With PET-OMat-S (machine-learned potential), we obtain for GdCuSb in P6<sub>3</sub>/mmc, no. 194 (remark: without LO-TO splitting) a highest optical phonon frequency at Γ of 225 1/cm. With PBEsol, we obtain for Pt<sub>2</sub>Ge<sub>3</sub> in Pnma, no. 62 (+2.4% [001] uniaxial strain) a volume per atom of 17.4 Å³ per atom. With MACE-MPA-0+D3(BJ) (machine-learned potential), we obtain for Ga<sub>2</sub>AlP<sub>2</sub>As in P3m1, no. 156 a heat of formation of -0.43 eV atom⁻¹. With PBEsol, we obtain for Fe<sub>4</sub>CoPdNi<sub>2</sub> in Amm2, no. 38 an a-axis length of 4.136 Å, a lattice parameter b of 5.069 Å, a c-axis lattice parameter of 8.749 Å, a volumetric mass density of 9.164 g/cc, an avg. NN distance r<sub>NN</sub> of 2.479 Å and a minimum first-shell distance around Fe of 2.453 Å. As measured, NbN (phase not stated) has a formation enthalpy of -246.7 kJ/mol (298 K). Calculations on zinc-blende NbN in F-43m, no. 216 with PBEsol yield a heat of formation of -0.86 eV atom⁻¹. With PBEsol, we obtain for a 2D slab of BN a CBM depth below vacuum of 1.24 eV. With rVV10, we obtain for B<sub>6</sub>N<sub>5</sub>P in R32, no. 155 (remark: without LO-TO splitting) a highest optical phonon frequency at Γ of 1411 1/cm. Calculations on MgGeN<sub>2</sub> in R3m, no. 160 (-2% isotropic strain within the (0001) plane) with PBE (remark: without LO-TO splitting) yield a highest optical phonon frequency at Γ of 818 1/cm.